{"compound": "polar o-HfO2 with 12.5% of the cations replaced by Ti", "system": "in-plane lattice fixed to the polar phase's (001) plane at +2% biaxial strain, most stable orientation of this phase, one Hf28Ti4O64 special quasirandom structure", "method": "r2SCAN+rVV10", "remark": "not checked against measurements", "shortest pseudocubic lattice parameter [Å]": 4.939, "pseudocubic lattice parameter bpc, with apc ≤ bpc ≤ cpc [Å]": 5.077, "largest pseudocubic lattice parameter [Å]": 5.316}
{"compound": "Al-doped antipolar orthorhombic Pbca HfO2 with 12.5% Al on the cation sites and 3.12% charge-compensating O vacancies on the O sites", "system": "in-plane lattice fixed to the polar phase's (111) plane at -2% biaxial strain, most stable orientation of this phase, one Hf28Al4O62 special quasirandom structure", "method": "r2SCAN+rVV10", "remark": "not checked against measurements", "shortest pseudocubic lattice parameter [Å]": 4.937, "pseudocubic lattice parameter bpc, with apc ≤ bpc ≤ cpc [Å]": 4.984, "largest pseudocubic lattice parameter [Å]": 5.167}
{"compound": "antipolar orthorhombic (Pbca) ZrO2 with C on 1.56% of the anion sites and compensating vacancies on 1.56% of the O sites", "system": "stress-free, Zr32CO62 cell", "method": "r2SCAN+rVV10", "remark": "not checked against measurements", "shortest pseudocubic lattice parameter [Å]": 5.039, "pseudocubic lattice parameter bpc, with apc ≤ bpc ≤ cpc [Å]": 5.107, "largest pseudocubic lattice parameter [Å]": 5.262}
{"compound": "magnesium-doped tetragonal Hf0.75Zr0.25O2 (space group P42/nmc) with Mg on 6.25% of its cation sites and compensating vacancies on 3.12% of its O sites", "system": "stress-free, Hf23Zr7Mg2O62 SQS supercell, one configuration", "method": "HSE06 hybrid DFT", "remark": "not checked against measurements; the tetragonal cell is distorted, and is tetragonal only on average", "shortest pseudocubic lattice parameter [Å]": 5.077, "pseudocubic lattice parameter bpc, with apc ≤ bpc ≤ cpc [Å]": 5.078, "largest pseudocubic lattice parameter [Å]": 5.153}
{"compound": "monoclinic (P21/c) HfO2 with Mg on 6.25% of the cation sites and W on 6.25% of the cation sites", "system": "stress-free, one quasi-random Hf28Mg2W2O64 cell", "method": "r2SCAN+rVV10", "remark": "not checked against measurements", "shortest pseudocubic lattice parameter [Å]": 5.075, "pseudocubic lattice parameter bpc, with apc ≤ bpc ≤ cpc [Å]": 5.160, "largest pseudocubic lattice parameter [Å]": 5.247}
{"compound": "polar orthorhombic (Pca21) Hf0.5Zr0.5O2 with Ti on 12.5% of the cation sites", "system": "clamped to the polar phase's (111) plane at -2% biaxial strain, in its own lowest orientation, one quasi-random Hf14Zr14Ti4O64 cell", "method": "r2SCAN meta-GGA", "remark": "not checked against measurements", "shortest pseudocubic lattice parameter [Å]": 4.984, "pseudocubic lattice parameter bpc, with apc ≤ bpc ≤ cpc [Å]": 5.009, "largest pseudocubic lattice parameter [Å]": 5.207}
{"compound": "monoclinic ZrO2 (P21/c) alloyed with Si and Sn at 3.12% and 3.12% of the metal sites, respectively", "system": "stress-free, Zr30SiSnO64 SQS supercell, one configuration", "method": "r2SCAN meta-GGA", "remark": "not checked against measurements", "shortest pseudocubic lattice parameter [Å]": 5.171, "pseudocubic lattice parameter bpc, with apc ≤ bpc ≤ cpc [Å]": 5.176, "largest pseudocubic lattice parameter [Å]": 5.371}
{"compound": "non-polar orthorhombic (Pbcn) HfO2 with Si on 3.12% of the cation sites and Ce on 3.12% of the cation sites", "system": "stress-free, one quasi-random Hf30SiCeO64 cell", "method": "r2SCAN meta-GGA", "remark": "not checked against measurements", "shortest pseudocubic lattice parameter [Å]": 4.906, "pseudocubic lattice parameter bpc, with apc ≤ bpc ≤ cpc [Å]": 5.203, "largest pseudocubic lattice parameter [Å]": 5.711}